PBEsol run on Ge2LaPdSi (I4mm) finished: elastic modulus C33 = 151.6 GPa, elastic modulus C44 = 57.57 GPa, Poisson's ratio (Hill) = 0.306, longitudinal sound velocity vl (polycrystalline) = 4.819 km s⁻¹, transverse elastic wave velocity in the polycrystal = 2.548 km s⁻¹, elastic Debye temperature θD = 317.3 K